First-principles data

Q: What does rev-vdW-DF2 give for the surface reaction SiH2I2* → SiH2I* + I* over Si-terminated NiSi2(111) with a preadsorbed I density of 6.1 per nm² (1.15 nm² cell)?
A: The I–Si distance in the transition state, breaking bond is 2.82 angstrom, the transition-state imaginary-mode wavenumber with immobile slab atoms, sign dropped is 137 1/cm, the net QTAIM charge on the adsorbate in the transition state is -0.07 e and the zero-point energy contribution to the forward activation barrier is -0.05 eV.